First-principles data

crystal; symmetry; system; theory; remark; result
cubic Na4Sr4Ti3GeRu4O24; P-43m; -; DFT (r2SCAN); -; "density 5.23 g/cm³; energy above competing phases 38 meV/atom; cohesive energy 5.35 eV/atom"
monoclinic AlTaCu2; C2/m; -; DFT (r2SCAN); -; formation energy -0.2 eV/atom
PdC; R-3m; -; r²SCAN+rVV10; -; formation energy 0.3 eV/atom
FeMoO3; Pnma; -; r²SCAN+U, by a search for non-collinear orders; -; net moment with spins free to turn 0.00 μB per formula unit
tetragonal Y2CaO4; I-42d; -; DFT (r2SCAN); -; volume 12 Å³/atom
orthorhombic Ca3AsP; Ibca; -; diffusion Monte Carlo on cohesion (with LDA's fixed nodes); -; cohesive energy by diffusion Monte Carlo 3.58 eV per atom
Ca4Zn2NiO2S5; C2/m; -; hybrid DFT (HSE06); -; calculated band gap 0.0 eV
tetragonal CuIr4Ta10; P42/mnm; -; DFT (r2SCAN); -; net magnetic moment 0.0 μB/atom
Li7VAl7Si8; F-43m; -; DFT (r2SCAN); -; volume 18 Å³/atom
monoclinic RbTlFeCrVO9P; C2/m; -; DFT (r2SCAN); -; net magnetic moment 0.0 μB/atom
tetragonal Mo3Sr4O10; I4/mmm; -; DFT (r2SCAN); -; net magnetic moment 0.0 μB/atom
orthorhombic AgNdBaTe3; Cmcm; (011) facet; r²SCAN+rVV10; -; surface energy 0.5 J/m2
monoclinic NbCa3O5; C2/m; -; hybrid DFT (HSE06); -; net magnetic moment 0.0 μB/atom
monoclinic Mg2MnAl2V3O19P4HF; Pm; -; r²SCAN+U; the magnetic order is undecided; "largest atomic moment 3.89 μB; magnetisation 0.00 T; lead of parallel spins over the best other order -93.9 meV per magnetic atom"
trigonal TiCo3S5; P-3m1; -; r²SCAN+rVV10; -; volume 15 Å³/atom
cubic Au16NaCs15; Fm-3m; -; DFT (r2SCAN); -; net magnetic moment 0.0 μB/atom